According to LC-ωPBE-D3(BJ)/SMD//B3LYP-D4, H<sub>2</sub>PO<sub>4</sub>⁻-mediated hydrolysis of the Si–O linkage in the SiO<sub>2</sub> model compound Si(OSiH<sub>3</sub>)<sub>2</sub>(OH)-OSiH<sub>3</sub> under aqueous conditions (3 additional explicit H₂O, etchant at 1 mol L⁻¹, associative reaction path) (remark: this method missed its lab check) has a Gibbs free energy of the product complex relative to the separated reactants at 25 °C of 30.1 kJ/mol. According to ωB97M-V/SMD//B3LYP-D4, Ti–O bond cleavage in Ti(OH)<sub>3</sub>-OTi(OH)<sub>3</sub> (a cluster model of TiO<sub>2</sub>) by HCl in aqueous solution (3 more waters included explicitly, 1 mol dm⁻³ etchant with its components already associated, metal first takes up the new ligand) (remark: this method missed its lab check; includes the metal's uptake of water; the metal may hold too few waters; forms with a further bridge, which can be much lower, were left out) has a Gibbs free energy of the product complex relative to the separated reactants at 25 °C of 22.9 kJ/mol. At the PBE0-D3(BJ)/SMD//B3LYP-D4 level, the NH<sub>3</sub>-assisted hydrolysis of the Si–Si bond in the silicon cluster model Si(OH)<sub>3</sub>-SiH<sub>3</sub> in aqueous solution (3 additional explicit H₂O, etchant at 1 mol L⁻¹, associative reaction path) (remark: this method missed its lab check) shows a Gibbs free energy of the product complex relative to the separated reactants at 25 °C of -80.2 kJ/mol. According to PBE0-D3(BJ)/SMD//B3LYP-D4, the aqueous cleavage of the Si-O bond of Si(OSiH3)(OH)2-OH (a cluster model of SiO2) by HF2⁻ (3 further explicit waters, etchant at 1 mol/L, associative path) (remark: this method missed its lab check) has a Gibbs free energy of the product complex relative to the separated reactants at 25 °C of -3.0 kJ/mol.